Computed values

Formula  Space group  Case  Method  Remark  Result
zinc-blende indium phosphide  -  In-site Cu (Cu(In)), charge -2, atom: P with 1 Cu at 2.30 Å and 3 In at 2.53 to 2.54 Å, 2.3 Å from the defect  r2SCAN ΔSCF  such values missed their lab check, which had only other elements; one k-point can split like atoms by about 0.3 eV  core-level P 2p binding-energy shift (relative to the perfect crystal) -0.73 eV; initial-state part of the P 2p shift (relative to the perfect crystal) -0.74 eV; final-state (screening) part of the P 2p shift (relative to the perfect crystal) 0.01 eV
wurtzite gallium nitride  -  Li-P pair (Li(Ga)–P(N)), charge -2, atom: P with 3 Ga at 2.19 Å and 1 Li at 2.23 Å, part of the defect  HSE06 ΔSCF on r2SCAN geometries  such values missed their lab check, which had only other elements  core-level P 2p binding-energy shift (relative to P on Ga's site at charge +2) -7.76 eV
HfSiO4  I41/amd  P on Si's site next to Si on Hf's site, charge -1, atom: P with 4 O at 1.50 to 1.56 Å, part of the defect  HSE06 ΔSCF on r2SCAN geometries  such values missed their lab check, which had only other elements  core-level P 2p binding-energy shift (relative to P on Si's site at charge +1) -1.11 eV
4H-SiC  P63mc  Be on Si's site next to P on C's site, 4H polytype, charge -1, on the Si site with 4 C at 1.89 to 1.90 Å and the C site with 4 Si at 1.89 Å, atom: P with 1 Be at 2.05 Å and 3 Si at 2.14 Å, part of the defect  HSE06 ΔSCF on r2SCAN geometries  such values missed their lab check, which had only other elements  core-level P 2p binding-energy shift (relative to P on Si's site at charge +1) -4.57 eV
zinc-blende GaP  F-43m  Cu on Ga's site, charge -2, atom: P with 1 Cu at 2.27 Å and 3 Ga at 2.32 Å, 2.3 Å from the defect  PBEsol ΔSCF on r2SCAN geometries  such values missed their lab check, which had only other elements; one k-point can split like atoms by about 0.3 eV  core-level P 2p binding-energy shift (relative to the perfect crystal) -0.96 eV
Al2O3 on In-terminated InP(001)  -  P atom (bonded to 1 P at 2.16 Å and 3 In at 2.48 to 2.70 Å; bonded to the added P; 2.4 Å into the InP from the interface) at P on In's site (charge +2; 0.4 Å into the InP from the interface) in a stack  r2SCAN ΔSCF on HSE06 geometries  atoms' shifts narrowly missed their lab check; one small model of the interface; includes a wider rearrangement of the stack; atoms move off their sites  core-level P 2p binding-energy shift (relative to the same atom without the defect) 1.30 eV